Calculated properties

compound	symmetry	theory	result
AgSn5As3P	R3m, rhombohedral	DFT-r2SCAN	share of sunlight that a flat surface absorbs 26 %; plasmonic quality −ε1/ε2 at 633 nm 0.33; reflectance at 633 nm 69 %; transmittance of daylight through a film 10 nm thick 11 %; contrast of the reflectance between polarisations at 633 nm 4 points; mean ε2 of the transitions between bands from 800 to 2500 nm 61.1
ZrCuSi	Pnma, orthorhombic	DFT-r2SCAN	share of sunlight that a flat surface absorbs 49 %; plasmonic quality −ε1/ε2 at 633 nm 0.00; reflectance at 633 nm 49 %; transmittance of daylight through a film 10 nm thick 24 %; contrast of the reflectance between polarisations at 633 nm 6 points; mean ε2 of the transitions between bands from 800 to 2500 nm 27.2
Li2NiSi	F-43m, cubic	DFT-r2SCAN	share of sunlight that a flat surface absorbs 29 %; plasmonic quality −ε1/ε2 at 633 nm 1.01; reflectance at 633 nm 66 %; transmittance of daylight through a film 10 nm thick 49 %; contrast of the reflectance between polarisations at 633 nm 0 points; mean ε2 of the transitions between bands from 800 to 2500 nm 12.2
Sc2IrAu	Fm-3m, cubic	DFT-r2SCAN	share of sunlight that a flat surface absorbs 39 %; plasmonic quality −ε1/ε2 at 633 nm 0.53; reflectance at 633 nm 55 %; transmittance of daylight through a film 10 nm thick 50 %; contrast of the reflectance between polarisations at 633 nm 0 points; ratio of the second-greatest to the greatest of the three principal plasma energies 1
Li3Ge	R-3m	DFT-r2SCAN	share of sunlight that a flat surface absorbs 54 %; plasmonic quality −ε1/ε2 at 555 nm 0.00; reflectance at 555 nm 37 %; transmittance of daylight through a film 10 nm thick 39 %; contrast of the reflectance between polarisations at 555 nm 23 points; ratio of the second-greatest to the greatest of the three principal plasma energies 1
dicalcium plumbide	P6_3/mmc, hexagonal	r2SCAN+rVV10	share of sunlight that a flat surface absorbs 51 %; plasmonic quality −ε1/ε2 at 300 nm 0.46; ratio of the second-greatest to the greatest of the three principal plasma energies 0.92
YPt2Ga2	I4/mmm, tetragonal	DFT-r2SCAN	share of sunlight that a flat surface absorbs 32 %; plasmonic quality −ε1/ε2 at 633 nm 1.24; reflectance at 633 nm 72 %; transmittance of daylight through a film 10 nm thick 49 %
Sn5Sb4Te3	P-3m1, trigonal	r2SCAN+rVV10	share of sunlight that a flat surface absorbs 19 %; plasmonic quality −ε1/ε2 at 633 nm 1.07; reflectance at 633 nm 79 %; transmittance of daylight through a film 10 nm thick 16 %; contrast of the reflectance between polarisations at 633 nm 4 points; mean ε2 of the transitions between bands from 800 to 2500 nm 91.4